DFT results

lanthanum scandium indium oxide (La₂Sc₂In₂O) in I4/mmm, germanium substitutional on indium, on 1 of 10 sublattice sites; DFT-LDA; near-Fermi-level density of states (DOS, window half-width ≈ 0.4 eV): 0.703 states/eV per atom
SnGe14Si in R3m, neutral Ge vacancy (site 4 of 14), 48-atom cell; r2SCAN meta-GGA (remark: doubtful); net spin magnetic moment per cell: 0.000 μ_B
GeC₃ in P4̄m2; DFT (PBEsol); atomic volume: 8.6 A^3/atom
Nb-Pt-Pd compound NbPt₄Pd₂ in C2/m, (100) facet, t_film = 8.7 Å; r2SCAN meta-GGA; near-Fermi-level density of states (DOS, window half-width ≈ 0.2 eV): 0.796 states/eV per atom
A15 Nb₃Te, gallium substitutional on niobium, on 1 of 24 sublattice sites; r2SCAN meta-GGA (remark: doubtful); ΔE_sub: 1.51 eV
yttrium scandium tantalum oxide (YScTa₂O₈) in C2, nitrogen substitutional on oxygen (site 4 of 4), on 1 of 16 sublattice sites; HSE06 hybrid DFT (remark: doubtful: it includes the strain energy of another functional's geometry); ΔE_sub: 5.48 eV
strontium platinum tin arsenide (SrPt₂SnAs) in P2₁/m, (010) facet, t_film = 6.7 Å; PET-OMAD-S (machine-learned potential); surface energy γ: 0.74 J m⁻²
quadruple perovskite Mn₇BiO₁₂ in Cm, neutral missing oxygen atom (site 4 of 8), supercell of 40 atoms; r2SCAN meta-GGA; mean outward relaxation of the nearest neighbours around the defect: -0.104 Å; maximum change in position of a host atom: 0.541 Å